Computed values

r²SCAN+rVV10 gives a surface N atom (bonded to 2 Si, and to Al of the adsorbate; 0.2 Å below the adsorbate-free surface's top heavy atom) beside intact adsorbed AlEt3 on clean β-Si3N4(0001) surface (areal coverage of 0.67 per square nanometer) (remark: the surface is metastable, as it has a lower form; at best metastable, as a reacted form is lower) a shortest bond length N-Si of 1.66 Å, a longest bond length N-Si of 1.75 Å and a bond length N-Al (to the adsorbate) of 1.86 Å.